ordered K0.2Na0.8I (I4/mmm); DFT (PBEsol); formation energy -1.45 eV per atom
B4PAsSb2 (R3m), (11-20)-oriented surface, 7.0 Å thick layer; vdW-DF2; calculated band gap 0.61 eV
Ti4Al8Mg4SO23 (P1); DFT-LDA; calculated widest gap near the Fermi level 2.339 eV; calculated gap between filled and empty levels 2.339 eV
CrV5 (P6_3/mmc), (10-10)-oriented surface, 8.5 Å thick layer; hybrid DFT (HSE06) (remark: doubtful: it includes the strain energy of another functional's geometry); surface energy 2.89 J/m²
BaMg2PtAu (I4mm), (100) surface, 6.6 Å film; vdW-DF3-opt1 (remark: doubtful); work function 3.51 eV
AuCuGa2O4 (P-6m2), (11-20) surface, 4.5 Å film; hybrid DFT (HSE06); calculated smallest direct gap 1.568 eV
Mn2YGe2 (I4/mmm); DFT (PBEsol); net magnetic moment 0.76 μB per atom
PtSnS2Se2 (Cm), 2D slab, 2 layers thick; rVV10 (remark: doubtful); ionization potential 5.33 eV
RhPt3 (I4/mmm), (100) surface, 3.9 Å film; hybrid DFT (HSE06); work function 5.73 eV
Cu3AgSr2As4 (P-4m2), neutral Ag-on-Cu antisite defect (AgCu) (4-fold site), 30-atom cell, μi = μi(pure element); DFT (r2SCAN); formation energy -0.10 eV
ordered MgSn0.5Si0.5N2 (I-42m), substitutional P impurity at the N site (PN), dopant: P, 12.5%; hybrid DFT (HSE06); calculated widest gap near the Fermi level 1.423 eV; calculated gap between filled and empty levels 1.423 eV
Zr3Sc6SO2 (C2/m); DFT-LDA (remark: doubtful: it includes the strain energy of another functional's geometry); energy of mixing from Sc2ZrO and Sc2ZrS in the Cmmm structure 33.80 meV/atom